half-Heusler LuNiBi (space group F-43m, cubic), -1.5% isotropic strain within the (001) plane / HSE06 / computed band gap 0.17 eV
trigonal Sc₃C₂Br (space group P-3m1, trigonal), constrained to the Sc₃C₂Cl lattice / r2SCAN / computed band gap 0.77 eV
orthorhombic Sr₂ScTaO₆ (space group Amm2, orthorhombic), +5.4% shear deformation between [001] and [100] / PBE (remark: doubtful: the cell may not be fully relaxed) / computed band gap 1.44 eV
monoclinic Al₅BP₆ (space group Cm, monoclinic), constrained to the Ga₅BP₆ lattice / HSE06@PBE / computed band gap 1.91 eV